* ScSbS4 in P-1: r2SCAN+rVV10 mass fraction released as S in the first step 10.9 %
* Hg₃BeS₄ in I4̄2m, No. 121: r²SCAN mass fraction released as S in the first step 13.0 %